DFT results

Q: What does r²SCAN give for the (110) surface of MgCe (space group Pm-3m) (8.0 Å film) (remark: doubtful: the cell isn't fully relaxed)?
A: The electron work function is 3.32 eV.

Q: What does HSE06 give for a neutral Ti vacancy in hexagonal TiNi2Al (space group P63/mmc, #194) (32 atoms/cell)?
A: The electronic density of states near the Fermi level (within about 0.4 eV) is 0.526 states/eV per atom.

Q: What does r²SCAN give for tetragonal Ca6TaO8 (space group I4/mmm, #139)?
A: The electronic density of states near the Fermi level (within about 0.4 eV) is 0.313 states/eV per atom.

Task: estimate the PBEsol result for the (010) surface of CuIn3 (space group P21/m) (15.8 Å film).
Answer: electron work function 4.06 eV